Simulation summary

## tetragonal lead titanium oxide, Pd incorporated on the Ti sublattice (Pd$_{\mathrm{Ti}}$)
r²SCAN results
nearest-neighbor Pd-O distance (charge state 0): 1.95 Å
Δr(Pd) from the lattice site, q = 0: 0.34 Å
nearest-neighbor Pd-O distance (charge state -2): 2.01 Å
Δr(Pd) from the lattice site, q = -2: 0.23 Å
nearest-neighbor Pd-O distance (charge state -4): 2.03 Å
Δr(Pd) from the lattice site, q = -4: 1.05 Å

## rhombohedral LaAlO3 in R-3c, Pd on Al's site
r²SCAN results
nearest-neighbor Pd-O distance (charge state -3): 2.04 Å
Δr(Pd) from the lattice site, q = -3: 0.98 Å